DFT results

| Compound | Symmetry | Case | Theory | Remark | Result |
|---|---|---|---|---|---|
| ordered PbS0.25Se0.25Te0.5 | P2/m | neutral Se antisite on the S site (Se_{S}), periodic cell with 32 atoms | r2SCAN meta-GGA | - | avg. 1NN radial relaxation around the defect (+ outward, − inward) 0.053 angstrom; displacement d_max of the most displaced host atom 0.057 angstrom |
| VSe2 | Cmce | sheet, 4-layer-thick film | HSE06+D3(BJ) | doubtful | theoretical Eg 0.49 eV |
| MgAuAg3 | Cmcm | (010) surface plane, 10.4-Å-thick slab | r2SCAN meta-GGA | - | nearest-neighbor distance averaged over all atoms 2.865 angstrom; slab thickness d between the centres of the outermost atoms 8.321 angstrom; shortest interatomic distance 2.864 angstrom |
| Ba2GaBi5 | I4mm | neutral Ga vacancy, 32-atom cell | r2SCAN meta-GGA | - | DOS near EF (about ±0.4 eV) 0.503 states/eV per atom |
| BaPt2Zn4 | P42/mnm | (100) surface plane, 11.8-Å-thick slab | r2SCAN meta-GGA | - | nearest-neighbor distance averaged over all atoms 2.644 angstrom; slab thickness d between the centres of the outermost atoms 11.58 angstrom; shortest interatomic distance 2.459 angstrom |
| V3S4 | P63/m | - | PBEsol+DMFT | - | highest long-lived on-site d-electron moment in the paramagnetic (PM) phase 0.433 μ_B; maximum short-time (τ = 0) d-shell moment 1.886 μ_B |
| Ba2Hf3O8 | C2/m | - | TM | doubtful | directionally averaged hole effective mass (harmonic mean) 2.881 m0 |
| Ga7PAs5Sb | P1 | Si substituting for Ga (site 3 of 7), 1 in 14 | HSE06 hybrid DFT | doubtful | energy of substitution 1.73 eV |
| YAg2GaAl | P4/nmm | (100) surface plane, 6.2-Å-thick slab | r2SCAN meta-GGA | doubtful | work function 3.96 eV |
| CaYS2 | P63/mmc | (11-20) surface plane, 9.7-Å-thick slab | SG4 | - | DOS near EF (about ±0.2 eV) 0.576 states/eV per atom |
| AgInSe2 | R-3m | Pb substituting for Ag, 14.3% Pb | DFT (PBEsol) | - | DOS near EF (about ±0.4 eV) 0.193 states/eV per atom |
| Sr3Mg3In8 | Immm | Sr-site Y (Y_{Sr}) (17-fold site), dopant: Y, 16.7% | optB88-vdW | - | DOS near EF (about ±0.4 eV) 0.378 states/eV per atom |
| Ge4C | R-3m | (11-20) surface plane, 3.7-Å-thick slab | DFT (PBEsol) | - | work function 4.71 eV |
| ScCoP | Pnma | (010) surface plane, 9.3-Å-thick slab | r2SCAN-L | doubtful: it includes the strain energy of another functional's geometry | surface formation energy 2.03 J m⁻² |
| AlBiS2 | P2/c | (110) surface, 9.6 Å film | DFT (PBEsol) | - | ionization energy 5.31 eV |
| Au4In5Sn3 | I-42m | - | MS-B86bl | - | DOS near EF (about ±0.4 eV) 0.341 states/eV per atom |
| ZrCd3 | Pm-3m | (111) surface plane, 12.5-Å-thick slab | TM | doubtful: it includes the strain energy of another functional's geometry | surface formation energy 1.41 J m⁻² |
| AlB2-type BaGa2 | - | - | r2SCAN meta-GGA | - | cell volume per atom 28.9 Å^3/atom |
| D03 Fe3Al | - | Al-site Sc (Sc_{Al}), substituted fraction x = 1/8 | r2SCAN meta-GGA | - | energy of substitution 0.89 eV |
| Zr3GeN | Cmcm | N-site O (O_{N}), substituted fraction x = 1/6 | HISS | - | DOS near EF (about ±0.4 eV) 0.319 states/eV per atom |
| stannite Cu2ZnSiTe4 | - | Cu-site In (In_{Cu}), substituted fraction x = 1/8 | r2SCAN meta-GGA | - | cell length a 6.084 angstrom; c-axis length 11.94 angstrom; average bond length at the dopant site (4 nearest neighbors) 2.807 angstrom; relative change in volume per atom 3.910 % |
| La6NiSn2 | Fm-3m | (111) surface plane, 17.6-Å-thick slab | DFT-LDA | - | work function 3.04 eV |
| SrZn2F6 | C2/m | - | DFT-LDA | without LO-TO splitting | ω_max(Γ) 496 cm-1 |
| ThSi2-type YSi2 | I41/amd | K substituting for Y, 10% K | r2SCAN meta-GGA | - | cell length a 4.060 angstrom; c-axis length 14.17 angstrom; average bond length at the dopant site (12 nearest neighbors) 3.142 angstrom; relative change in volume per atom 1.468 % |
| OsTlO3 | R-3 | - | HSE06 hybrid DFT | - | theoretical min. direct gap 0.288 eV |
| ordered Cd0.8Zn0.2Te | Cm | (010) surface plane, 6.8-Å-thick slab | PET-MAD-S 1.6 (machine-learned potential) | - | surface formation energy 0.32 J m⁻² |
| TiIrCoAl | P4mm | (110) surface plane, 6.4-Å-thick slab | DFT (PBEsol) | - | DOS near EF (about ±0.2 eV) 0.635 states/eV per atom |
| BaCa3Pd | P63/mmc | (10-10) surface plane, 7.0-Å-thick slab | DFT (PBEsol) | - | work function 2.66 eV |
| K3NaZn2Sn2 | Pm | neutral K vacancy (site 2 of 3), 32-atom cell | r2SCAN meta-GGA | doubtful: the moment doesn't fit the electron count, so bands are partly filled on this k-mesh | total spin moment ms of the cell 0.750 μ_B; highest spin moment of any atom 0.099 μ_B |
| NbRh | Pmma | - | HSE06 hybrid DFT | - | DOS near EF (about ±0.4 eV) 0.711 states/eV per atom |
| ordered In0.5Ga0.5S | Cm | sheet, 3-layer-thick film | PET-OMat-S+D3(BJ) (machine-learned potential) | - | cleaving energy 0.47 J m⁻² |
| ordered In0.5Ga0.5P0.5Sb0.5 | I212121 | neutral P antisite on the Ga site (P_{Ga}), 32-atom supercell, referenced to the pure elements | PET-OMAD-S (machine-learned potential) | - | ΔEf 1.65 eV |